[HSE06+D3(BJ)//r²SCAN+rVV10] one Zr atom adsorbed on a monolayer of h-BN (remark: the same calculation in r2SCAN+rVV10 missed its lab check on metal adatoms): energy of adsorption from the free atom (negative for stable adsorption) = -1.045 eV
[RPBE] single Al adatom on Al(111) with 25% of the surface-layer atoms replaced by Bi (remark: the same calculation in r2SCAN+rVV10 missed its lab check on metal adatoms; a lower site may have been missed; the adatom is metastable, as it's lower once it enters or rearranges the surface; the added element's arrangement is assumed): energy of adsorption from the free atom (negative for stable adsorption) = -2.455 eV
[r²SCAN+rVV10] single W adatom on Ta(110) with Zn in a quarter of its top layer (remark: this method missed its lab check on metal adatoms; the added element's arrangement is assumed): energy of adsorption from the free atom (negative for stable adsorption) = -6.307 eV
[PBEsol] isolated Ni adatom on strained Ti(0001) (in-plane εxx = εyy = −3%) (remark: the same calculation in r2SCAN+rVV10 missed its lab check on metal adatoms; probably depends on the cell's size; the program warned about an electronic state; the clean slab's structure differs between functionals): energy of adsorption from the free atom (negative for stable adsorption) = -5.683 eV
[HSE06+D3(BJ)//r²SCAN+rVV10] single Bi adatom on uncoated AlN(101̄0) (remark: the same calculation in r2SCAN+rVV10 missed its lab check on metal adatoms): energy of adsorption from the free atom (negative for stable adsorption) = -2.312 eV
[r²SCAN+rVV10] atomic Au on a single HfS₂ sheet (1T polytype, isolated adatom) (remark: this method missed its lab check on metal adatoms; may depend on the cell and k-mesh): energy of adsorption from the free atom (negative for stable adsorption) = -1.292 eV
[HSE06+D3(BJ)//r²SCAN+rVV10] a single Mg adatom on bare GaAs(110) (remark: the same calculation in r2SCAN+rVV10 missed its lab check on metal adatoms): energy of adsorption from the free atom (negative for stable adsorption) = -1.605 eV
[PBEsol] atomic Mn on a single SnS₂ sheet (1T polytype, isolated adatom) (remark: the same calculation in r2SCAN+rVV10 missed its lab check on metal adatoms; a closer site of lower spin may have been missed): energy of adsorption from the free atom (negative for stable adsorption) = -3.920 eV
[PBEsol] individual O atom on the (111) surface of Rh (remark: not checked against measurements): energy of adsorption from the free atom (negative for stable adsorption) = -5.620 eV
[PBEsol] a single N adatom on W(211) (remark: not checked against measurements): energy of adsorption from the free atom (negative for stable adsorption) = -7.219 eV
[PBEsol] single Hf adatom on a WS₂ monolayer (remark: the same calculation in r2SCAN+rVV10 missed its lab check on metal adatoms; a closer site of lower spin may have been missed; the adatom is metastable, as it's lower once it enters or rearranges the surface; functionals disagree on its spin): energy of adsorption from the free atom (negative for stable adsorption) = -2.466 eV
[r²SCAN+rVV10] a single Mn adatom on bare wurtzite ZnO(10-10) (remark: this method missed its lab check on metal adatoms; the adatom is metastable, as it's lower once it enters or rearranges the surface): energy of adsorption from the free atom (negative for stable adsorption) = -2.391 eV
[r²SCAN+rVV10] single Co adatom on Ru(0001) with Bi in a quarter of its top layer (remark: this method missed its lab check on metal adatoms; the adatom is metastable, as it's lower once it enters or rearranges the surface; the slab's magnetism may be an artefact; the clean slab's structure differs between functionals; the added element's arrangement is assumed): energy of adsorption from the free atom (negative for stable adsorption) = -3.560 eV
[RPBE] individual F atom on the (100) surface of Ag (remark: not checked against measurements): energy of adsorption from the free atom (negative for stable adsorption) = -3.450 eV
[PBEsol] isolated W adatom on a pseudomorphic Rh monolayer on Cu(111) (remark: the same calculation in r2SCAN+rVV10 missed its lab check on metal adatoms; the added element's arrangement is assumed): energy of adsorption from the free atom (negative for stable adsorption) = -6.778 eV
[PBEsol] individual Pb atom on the (110) surface of Mo (remark: the same calculation in r2SCAN+rVV10 missed its lab check on metal adatoms): energy of adsorption from the free atom (negative for stable adsorption) = -4.321 eV
[r²SCAN+rVV10] a single Al adatom on Ir(111) under 1.5% of biaxial compression (remark: this method missed its lab check on metal adatoms): energy of adsorption from the free atom (negative for stable adsorption) = -4.625 eV
[PBEsol] a single Sb adatom on monolayer 1T-ZrS2 (remark: not checked against measurements): energy of adsorption from the free atom (negative for stable adsorption) = -1.447 eV
[HSE06+D3(BJ)//r²SCAN+rVV10] Cl adatom on adsorbate-free, siloxane-terminated α-quartz SiO₂(0001), single-adatom limit (remark: not checked against measurements): energy of adsorption from the free atom (negative for stable adsorption) = -0.186 eV
[rev-vdW-DF2] single-atom Ge on H-saturated diamond(111) (one H per top-layer C) (remark: not checked against measurements): energy of adsorption from the free atom (negative for stable adsorption) = -0.476 eV
[r²SCAN+rVV10] isolated Al adatom on strained Au(111) (in-plane εxx = εyy = −3%) (remark: this method missed its lab check on metal adatoms): energy of adsorption from the free atom (negative for stable adsorption) = -3.704 eV
[rev-vdW-DF2] single Si adatom on Si(100)-(2×1), with one H on each dimer atom (remark: not checked against measurements; the adatom is metastable, as it's lower once it enters or rearranges the surface; it has partly or wholly broken a bond of the surface): energy of adsorption from the free atom (negative for stable adsorption) = -2.852 eV
[r²SCAN+rVV10] Hf adatom on bare TiN(111), Ti-terminated (remark: this method missed its lab check on metal adatoms; the slab's magnetism may be an artefact): energy of adsorption from the free atom (negative for stable adsorption) = -5.529 eV
[r²SCAN+rVV10] single Pb adatom on uncoated TaC(100) (remark: this method missed its lab check on metal adatoms): energy of adsorption from the free atom (negative for stable adsorption) = -3.156 eV